DFT results

Formula, Space group, System, Functional, Calculated smallest direct gap [eV]
trigonal HgCd2S2Se, P3m1, "biaxial ε∥ = +1.6%, (0001) plane", HSE06@PBE, 0.950